Calculated properties

Cl–Si(100)(2×1) with one Si–Cl bond per dimer atom, Ti atom (in C4H12O4Ti; bonded to 4 O, and to Cl of the surface) of reacted Ti(OMe)4 (turned into C4H12ClO4Ti (with Cl from the slab, on Si)), adsorbate coverage of 0.85 per nm² | r2SCAN+rVV10 (remark: other products may be lower) | min. Ti-O bond distance 1.77 Å | d$_{max}$(Ti–O) 2.29 Å | interatomic distance of the Ti-Cl bond (adsorbate to substrate) 2.37 Å | height relative to the topmost heavy atom of the surface before adsorption 1.2 Å
clean anatase TiO$_{2}$(101), surface Ti atom (bonded to 5 O, and to N of the adsorbate; 0.4 Å below the adsorbate-free surface's top heavy atom) beside the adsorbed product of the step SiH3* → SiH2* + H* (earlier: SiH3(NiPr2) dissociates at its bond to NiPr2), adsorbate coverage of 0.86 per nm² | r2SCAN+rVV10 (remark: the product may have lower forms) | min. Ti-O bond distance 1.95 Å | d$_{max}$(Ti–O) 2.18 Å | r(Ti_surf–N_ads) 1.88 Å
hydroxylated monoclinic HfO$_{2}$ ($\bar{1}$11) facet with 2.3 terminal OH and 2.3 μ-OH groups per nm², Ti atom (bonded to 4 O, and to O of the surface) of intact adsorbed Ti(OMe)4, adsorbate coverage of 0.76 per nm² | r2SCAN+rVV10 (remark: a bond of the surface opens) | min. Ti-O bond distance 1.79 Å | d$_{max}$(Ti–O) 1.91 Å | interatomic distance of the Ti-O bond (adsorbate to substrate) 1.93 Å | height relative to the topmost heavy atom of the surface before adsorption 0.7 Å